Calculated properties

Task: estimate the r²SCAN-D4//ωB97X-D3(BJ) result for the gas-phase dissociative ionization e⁻ + SnHEt → SnH + C2H5⁺ + 2 e⁻ (remark: not checked against measurements).
Answer: thermochemical threshold at 0 K 10.17 eV

Task: estimate the DD-PBE0 result for oxygen vacancy in amorphous In–Ga–O (In:Ga = 2:1) (remark: a learned potential made the glass; not checked against measurements; some of its traps are shallow in r2SCAN, and may ionise in a larger cell).
Answer: sample-to-sample standard deviation of the ε(+2/0) charge transition level, each charge state at its most stable site 0.09 eV

Task: estimate the LAK on r²SCAN geometries result for a Zn atom (bonded to 5 O; to 4 O without the defect; 3.28 Å from the defect) at interstitial H (charge -1; as H on metal; nearest metals In at 1.9 Å, In at 2.0 Å, Zn at 3.3 Å, Zn at 3.3 Å and Ga at 3.3 Å) in a-InGaZnO₄ (remark: such values missed their lab check; a learned potential made the glass; usually not the lowest form at this charge).
Answer: C_Q (e²qQ/h) of ⁶⁷Zn -19.3 MHz

Q: What does HSE06 on r²SCAN+rVV10 geometries give for zinc blende Al0.67Sc0.33N with Zn on 12.5% of the cation sites and compensating vacancies on 4.17% of the N sites (stress-free, one quasi-random Al26Sc16Zn6N46 cell) (remark: this method missed its lab check)?
A: The computed band-gap energy (counting any defect levels) is 1.41 eV.

Q: What does HSE06 on r²SCAN geometries give for Si₃Ge:Sb (P-4m2, [Sb] = 7.5×10²⁰ cm⁻³, 2.08% of Si sites) (ordered alloy, periodic array of neutral dopants, site beside 2 Si and 2 Ge, at the undoped r2SCAN lattice, site symmetry mm2, no spin-orbit coupling) (remark: this method missed its lab check; another form is close in energy, and other methods may prefer it)?
A: The rigid-band electron optical effective mass of the undoped host at equal carrier density is 0.433 mₑ and the unscreened intraband plasma energy ħω_p of the dopant-free host with the Fermi level rigidly shifted to the same electron density is 1.55 eV.

Task: estimate the r²SCAN+rVV10 result for H-adsorbed bixbyite-phase In₂O₃(111) (surface density 20.3 H nm⁻², no preadsorbed species) (1.78 nm² cell) (remark: a rebuilt layer, which a real surface needn't reach; electrons probably enter the slab's conduction band, so it's sensitive to the cell and method).
Answer: change in vacuum level on surface modification, aligned to the potential in the slab interior -0.99 eV

Task: estimate the DFT-HSE06 result for O interstitial in amorphous In-Ga-Zn-O (In:Ga:Zn = 2:1:2) (remark: a learned potential made the glass; not checked against measurements, and a related check on crystals missed).
Answer: standard deviation of the (0/-2) charge transition level over sites 0.23 eV and standard deviation over sites of the (0/-2) transition level above the valence band maximum 0.25 eV

Task: estimate the B2GP-PLYP-D3(BJ)//ωB97X-D3(BJ) result for gaseous SiPh⁻ (triplet, anion of: phenylsilicon) (remark: the singlet is spin-contaminated, so the true gap is probably about twice this).
Answer: ΔE(triplet → singlet) excluding zero-point energy 0.20 eV

Task: estimate the r²SCAN+rVV10 result for polar orthorhombic (Pca21) HfO2 with Lu on 3.12% of the cation sites and Ta on 3.12% of the cation sites (stress-free, one quasi-random Hf30LuTaO64 cell, single domain, axis 1 the long one and 3 along the polarization as counted from fluorite) (remark: not checked against measurements).
Answer: stiffness tensor element c44 98 GPa, stiffness tensor element c55 98 GPa and stiffness tensor element c66 141 GPa

Task: estimate the r²SCAN+rVV10 result for the 5-cation-layer free-standing (111) slab of cubic P4̄3m HfO₂ (in-plane lattice relaxed, with areas as cut, bare, held to its symmetry) (remark: not checked against measurements; keeps its phase only while its symmetry is held).
Answer: mean QTAIM charge of the cations in cation plane 1 from the surface with the higher vacuum level 2.67 e, mean QTAIM charge of the cations in cation plane 2 from the surface with the higher vacuum level 2.68 e, mean QTAIM charge of the cations in cation plane 3 from the surface with the higher vacuum level 2.68 e, mean QTAIM charge of the cations in cation plane 4 from the surface with the higher vacuum level 2.68 e and mean QTAIM charge of the cations in cation plane 5 from the surface with the higher vacuum level 2.67 e

Q: What does rev-vdW-DF2 give for the reaction CH3CHCH3* → CH3CCH3* + H* on Si/Ti-terminated C54-TiSi2(131) (axes a < b < c) (remark: not checked against measurements)?
A: The ΔE_rxn (species adsorbed separately) is 0.20 eV.

Q: What does BEEF-vdW on rescaled rev-vdW-DF2 geometries give for C adsorbed on Nb(110) (1.6 C atoms/nm², most stable site) (remark: the same calculation in rev-vdW-DF2 missed its lab check on pure metals)?
A: The reaction energy ΔE for CH₄(g) + * → C* + 2 H₂(g) (negative if exothermic) is 0.43 eV.

Task: estimate the r²SCAN+rVV10 result for the reaction GeH4 → GeH3* + H* (with the H going to the surface's O, opening one of the surface's Si-O bonds) on model SiOCH: methylated a-SiO₂, 2.8 Si-CH₃ nm⁻², 1.4 OH nm⁻² (1.45 nm² cell) (remark: not checked against measurements; one patch of a glass that a learned potential made; the slab may have a lower form).
Answer: reaction energy from the separated reactants to the adsorbed products, with the surface annealed 0.42 eV

Q: What does optB88-vdW//rev-vdW-DF2 give for Hf(HBr)(NH)* dissociation into Hf(NH)* and HBr* on the Hf/N-terminated HfN(100) surface (remark: the same calculation in rev-vdW-DF2 missed its lab check; the program warned about an electronic state; a pose with a barely broken bond is lower; a lower path, on which other bonds change too, may exist; a reactant or product has no intact minimum)?
A: The barrier height from the adsorbed reactant to the transition state is 0.54 eV.

Task: estimate the scalar-relativistic MP2 result for the isolated neutral K–Nb diatomic system (lowest electronic state found, classical scattering by the repulsive part of the potential, by centre-of-mass energy) (remark: not checked against measurements; less sure, as one determinant describes the pair poorly).
Answer: MTCS at 100 eV 4.15 Å², MTCS at 300 eV 2.49 Å², MTCS at 1000 eV 1.28 Å² and MTCS at 3000 eV 0.615 Å²

Task: estimate the RPBE//rev-vdW-DF2 result for the reaction CH3CH2CH3* → CH3CH2CH2* + H* on Rh(111) (remark: not checked against measurements).
Answer: ΔE_rxn (species adsorbed separately) 0.50 eV

Task: estimate the HSE06 on r²SCAN+rVV10 geometries result for polar orthorhombic (Pca21) Hf0.5Zr0.5O2 with Er on 18.8% of the cation sites and compensating vacancies on 4.69% of the O sites (stress-free, one quasi-random Hf13Zr13Er6O61 cell, uniform polarization reversal through the tetragonal structure) (remark: not checked against measurements; the polar phase is strongly distorted; a more distorted form of the stress-free polar phase is lower; the tetragonal structure is distorted; the reversed state isn't stable).
Answer: energy barrier to the tetragonal phase 4.4 meV per formula unit

Q: What does transition-state theory on r²SCAN+rVV10 give for the reaction Si-Si + H2 → Si-H + H-Si of one molecule with one Si-Si bond in amorphous Si:H at 10 at.% H concentration (cell composition H₁₂Si₁₀₈) (at one 2.34 Å bond picked for a low transition state, with the attacked Si bonded to 4 Si, and the leaving Si to 4 Si at angles of 93°, 104° and 139° to the bond) (remark: not checked against measurements; a learned potential made the glass; other bonds change too; may be several orders of magnitude too high; the highest of 3 saddles; rough, as the saddle's unstable mode wasn't resolved; no tunnelling or back reaction)?
A: The common logarithm of the rate constant in s⁻¹ at T = 25 °C, given a molecule neighboring the bond is 2.5.

Q: What does r²SCAN+rVV10 give for wurtzite AlN co-doped with Mg (8.33% of cation sites) and Zr (8.33% of cation sites) ((0001) film at -2% biaxial strain, one quasi-random Al40Mg4Zr4N48 cell, single domain) (remark: not checked against measurements)?
A: The piezoelectric coefficient e33 is 1.48 C m⁻², the piezoelectric coefficient e31 is -0.77 C m⁻², the piezoelectric coefficient e15 is -0.49 C m⁻² and the substrate-clamped piezoelectric coefficient (e31,f) is -1.27 C m⁻².

Task: estimate the r²SCAN on HSE06 geometries result for substitutional lanthanum on the aluminum site in sapphire (Al₂O₃) (charge +1, spin 1/2, about C1 symmetry, nucleus: O with 3 Al at 1.86 to 1.95 Å, 1 O at 2.08 Å and 1 La at 2.22 Å, 2.08 Å from the atom with the most spin).
Answer: ¹⁷O nuclear quadrupole coupling e²Qq/h -4.94 MHz and Voronoi spin population of the atom 0.353 electrons

Task: estimate the rev-vdW-DF2 result for Al₆Ru in Cmcm (remark: has imaginary modes).
Answer: closest Al–Al separation 2.582 Å and shortest aluminum-ruthenium distance 2.515 Å

Q: What does PBEsol ΔSCF on r²SCAN+rVV10 geometries give for a surface Mo atom (bonded to O and 10 Mo, and to 2 O of the adsorbate; 1.1 Å below the adsorbate-free surface's top heavy atom) beside reacted acetylacetone (enol) (split into C5H7O2 (on Mo) and H (on Mo)) on Mo(110) surface with a 1/2 ML (2×1) oxygen overlayer in threefold sites (coverage 0.89 per nm²) (remark: its lab check passed, but had no case like this; other products may be lower)?
A: The Mo 3d5/2 XPS peak position on a Fermi-referenced binding-energy scale calibrated with one measured line is 228.38 eV and the Mo 3d5/2 core-level shift with respect to the substrate line is 0.48 eV.

Q: What does harmonic transition-state theory on r²SCAN+rVV10//rev-vdW-DF2 give for Al(CH₂CHCH₂)(N(CH₃)₂)* → Al(CH₂CHCH₂)* + N(CH₃)₂* on Al/Co-terminated CoAl(110) (remark: the same calculation in rev-vdW-DF2 missed its lab check on barriers; the slab's lower magnetic state isn't used)?
A: The log10 of the forward rate coefficient in s⁻¹ at 200 °C is 3.9, the log10 of the forward rate coefficient in s⁻¹ at 300 °C is 5.6, the log10 of the forward rate coefficient in s⁻¹ at 400 °C is 6.8 and the base-10 logarithm of the per-site reverse rate constant in s⁻¹ at 300 °C and unit coverages is 5.5.

Task: estimate the DD-PBE0 on HSE06 geometries result for Ag on Si's site in diamond cubic Si in Fd-3m (charge -2, spin 1/2, about C1 symmetry, nucleus: Si with 4 Si at 2.36 to 2.37 Å, 5.84 Å from the atom with the most spin).
Answer: Voronoi spin population of the atom 0.040 electrons

Task: estimate the HISS result for an O₂_i molecule in a-In-Ga-Zn-O at an In:Ga:Zn atomic ratio of 4:2:3 (at a site beside a void where it rests at charge 0 as a triplet O2 molecule, with O bonded to no metal, and O bonded to In at 2.58 Å, Fermi level at the conduction band minimum, against O2 gas) (remark: a learned potential made the glass; not checked against measurements, and a related check on crystals missed; without dispersion; one site in one model).
Answer: E_form, charge state 0 1.41 eV, E_form, charge state -1 0.04 eV and E_form, charge state -2 -1.06 eV

Task: estimate the ωB97M-V//ωB97X-D3(BJ) result for the gas-phase dissociative ionization e⁻ + ZnMe(GeH3) → ZnMe + GeH3⁺ + 2 e⁻ (remark: not checked against measurements).
Answer: thermochemical threshold at 0 K 10.80 eV

Task: estimate the LAK + Landauer transport result for Ti at the [11̄0]-tilt Σ11 (113) symmetric grain boundary in fcc Cu (substituting for Cu, 3.14 solute atoms per nm²) (remark: the same calculation in r2SCAN missed its lab check on pure metals' clean boundaries; may not be converged).
Answer: change in specific resistance relative to the clean grain boundary 0.622 fΩ m², resistance-area product 0.689 fΩ m², average electron reflection coefficient 43.8 % and conductance per area from the Landauer formula 0.6359 ×10¹⁵ S/m²

Task: estimate the rev-vdW-DF2//r²SCAN+rVV10 result for the reaction Hf(NMe2)4 → Hf(NMe2)3* + NMe2* (Hf(NMe2)4 = tetrakis(dimethylamido)hafnium) at a full inhibitor layer of 2,2,6,6-tetramethyl-3,5-heptanedione (enol) (bound by Hthd → C11H19O2* + ½ H2; 1.9 per nm²) on bare Ru(0001) (1.57 nm² cell) (remark: not checked against measurements; from a constrained structure, not a true saddle).
Answer: energy of the transition state with respect to the separated reactants 4.61 eV, Ea from the adsorbed state 5.17 eV and change in transition-state energy due to the inhibitor (inhibited − uninhibited, most favorable site on each) 7.17 eV

Task: estimate the DD-r²SCAN result for interstitial H in zinc-blende SiGe in F-43m (an ordered alloy, in its lowest form at each charge) (remark: not checked against measurements).
Answer: lowest eigenvalue of the elastic dipole tensor in charge state -1, with the Fermi level at the VBM (positive for lattice expansion) -0.3 eV, middle of the three eigenvalues of the elastic dipole P, charge state q = -1, Fermi level pinned at the VBM, P > 0 for expansion 1.5 eV and highest principal component of the elastic dipole tensor, P_max (charge state -1, Fermi level at the valence band maximum, positive for expansion of the host) 1.5 eV

Task: estimate the DD-r²SCAN result for antisite oxygen on the nitrogen sublattice paired with a vacant nitrogen site in sinoite (N₂OSi₂) (in its lowest form at each charge) (remark: not checked against measurements).
Answer: relaxation volume in charge state 0 -2.4 Å^3, dE_f/dε for biaxial strain in the (001) plane, tension positive, q = 0 -125 meV/% and strain derivative of the defect formation energy under uniaxial tension along [100], charge state 0 -17 meV/%

Task: estimate the RPBE ΔSCF on r²SCAN+rVV10 geometries result for a Si atom (bonded to 2 Cl, and to 2 Ni of the surface) of intact adsorbed SiH2Cl2 on bare NiAl(110) surface (coverage 1.08 per nm²) (remark: its lab check passed, but had no case like this; partly dissociated, with a bond stretched by over 18%).
Answer: Si 2p3/2 XPS peak position on a Fermi-referenced binding-energy scale calibrated with one measured line 101.40 eV

Task: estimate the r²SCAN+rVV10 result for AlN(10-10), with one OH on each top Al and one H on each top N, after adsorbing 2.2 HF per nm² (0.93 nm² cell) (remark: a rebuilt layer, which a real surface needn't reach; the starting surface has a lower form).
Answer: mean Bader charge before modification of surface Al bonded to 1 F of the added atoms 2.52 e, average Bader charge on surface Al atoms with 1 added F, after surface modification 2.54 e, starting mean length of the surviving Al–N back bonds at surface Al to which 1 added F will be bonded 1.893 Å and mean interatomic distance along intact Al–N back bonds in the modified surface, for surface Al binding 1 added F 1.957 Å